Computed values

Formula & Case & Theory & Result \\
\hline
AlN & B-for-Al substitution paired with a N interstitial, Cs geometry, charge q = -1 & RPBE at r2SCAN's lattice & bond length N-B (the shortest at the defect) 1.477 Å \\
α-cristobalite SiO2(101) with 4.9 single silanols per nm² & N atom (in a molecule with no bond to the surface; bonded to B and 2 C; accepting an H bond from O; one of 3 alike) of intact adsorbed B(NMe2)3, coverage 0.61 per nm² & r2SCAN+rVV10 & bond length N-B 1.45 Å; bond length N-C 1.46 Å; hydrogen-bond length from H to its acceptor (accepted from O) 2.07 Å; height above the adsorbate-free surface's top heavy atom 2.4 Å \\